HfZrTiN₃ (P3m1), neutral Hf on the Ti site, 24 atoms/cell / LDA / average DOS within approximately ±0.4 eV of the Fermi level 0.329 states/eV per atom
Ag2Se (Cmcm), (100) surface, 6.8 Å film / MACE-MPA-0 (machine-learned potential) / surface formation energy 0.25 J/m2